First-principles data

Q: What does r²SCAN give for tetragonal Ti4Mn2BeOs (space group P4/mmm, No. 123) (remark: doubtful)?
A: The DOS within ~0.4 eV of EF is 0.748 states/eV per atom.

Q: What does GGA-PBEsol give for tetragonal IrCu7 (space group P4/mmm, No. 123)?
A: The DOS within ~0.4 eV of EF is 0.509 states/eV per atom.

Q: What does r²SCAN give for monoclinic Ti4Ge2Ni5Si (space group C2, No. 5)?
A: The DOS within ~0.4 eV of EF is 0.727 states/eV per atom.

Task: estimate the GGA-PBEsol result for monoclinic Sb2AsPF (space group C2/m, No. 12).
Answer: DOS within ~0.4 eV of EF 0.173 states/eV per atom

Task: estimate the GGA-PBEsol result for orthorhombic RhPtO4 (space group Cmmm, No. 65).
Answer: DOS within ~0.4 eV of EF 0.558 states/eV per atom

Q: What does r²SCAN give for substitutional Bi on the Ti site (BiTi) (site 1 of 3) in triclinic HfTi5N6 (space group P-1, No. 2) (1 out of 15)?
A: The DOS within ~0.4 eV of EF is 0.395 states/eV per atom.

Task: estimate the GGA-PBE result for a neutral vacant C site (VC) (site 3 of 3) in orthorhombic LiBC5 (space group Amm2, No. 38) (supercell of 28 atoms).
Answer: DOS within ~0.4 eV of EF 0.114 states/eV per atom

Task: estimate the GGA-PBEsol result for tetragonal Mg6AuAg (space group P4/mmm, No. 123).
Answer: DOS within ~0.4 eV of EF 0.340 states/eV per atom

Q: What does r²SCAN give for a neutral Mo-on-Ta antisite defect (MoTa) (site 1 of 2) in trigonal TaMoN2 (space group P3m1, No. 156) (supercell of 32 atoms)?
A: The DOS within ~0.4 eV of EF is 0.350 states/eV per atom.

Task: estimate the r²SCAN result for a neutral vacant C site (VC) (4-fold site) in rhombohedral Ga4C (space group R-3m, No. 166) (supercell of 30 atoms).
Answer: DOS within ~0.4 eV of EF 0.233 states/eV per atom

Q: What does GGA-PBE give for substitutional Ga on the Si site (GaSi) in C40 TaSi2 (space group P6222, No. 180) (dopant: Ga, 16.7%)?
A: The DOS within ~0.4 eV of EF is 0.247 states/eV per atom.

Task: estimate the GGA-PBEsol result for hexagonal LaRu3GeSi (space group P-6c2, No. 188).
Answer: DOS within ~0.4 eV of EF 0.811 states/eV per atom

Q: What does LDA give for TiSnS2Se2 (space group P3m1)?
A: The DOS within ~0.4 eV of EF is 0.194 states/eV per atom.

Q: What does GGA-PBEsol give for a substitutional Co impurity (CoAu) in fcc Au (dopant: Co, 3.7%)?
A: The DOS within ~0.4 eV of EF is 0.394 states/eV per atom, the spin polarization ratio near the Fermi energy is -34.42 %, the M_tot per cell is 1.168 μ_B and the max. atomic spin moment ms is 1.654 μ_B.

Q: What does BLYP give for tetragonal NbV5Ga2 (space group P-4m2, No. 115)?
A: The DOS within ~0.4 eV of EF is 1.380 states/eV per atom.

Q: What does GGA-PBE give for PbGe5 (space group C2/m)?
A: The DOS within ~0.4 eV of EF is 0.206 states/eV per atom.

Task: estimate the r²SCAN result for cubic Pd3Ga7 (space group Im-3m, No. 229).
Answer: DOS within ~0.4 eV of EF 0.232 states/eV per atom

Task: estimate the GGA-PBEsol result for trigonal In2GaP2Bi (space group P3m1, No. 156).
Answer: DOS within ~0.4 eV of EF 0.066 states/eV per atom

Q: What does LAK give for AlIn2GaTe3Se (space group Immm)?
A: The DOS within ~0.4 eV of EF is 0.353 states/eV per atom.

Q: What does r²SCAN give for monoclinic Hf2ZrTi2N5 (space group C2/m, No. 12)?
A: The DOS within ~0.4 eV of EF is 0.383 states/eV per atom.

Q: What does r2SCAN+D3(BJ) give for a neutral Sn-on-Se antisite defect (SnSe) (next to 3 Sn) in trigonal SnPtSe4 (space group P-3m1, No. 164) (supercell of 24 atoms)?
A: The DOS within ~0.4 eV of EF is 0.208 states/eV per atom.

Task: estimate the PW91 result for substitutional Sn on the Zn site (SnZn) (site 6 of 7) in trigonal Ag3Zn7 (space group P3m1, No. 156) (dopant: Sn, 14.3%) (remark: doubtful).
Answer: DOS within ~0.4 eV of EF 0.277 states/eV per atom

Q: What does MS2 give for tetragonal LaEuV2O8 (space group I-4m2, No. 119)?
A: The DOS within ~0.4 eV of EF is 0.280 states/eV per atom, the spin polarization ratio near the Fermi energy is 97.40 % and the max. atomic spin moment ms is 5.942 μ_B.

Task: estimate the PBE+D3(BJ) result for LiAg (space group P3m1).
Answer: DOS within ~0.4 eV of EF 0.329 states/eV per atom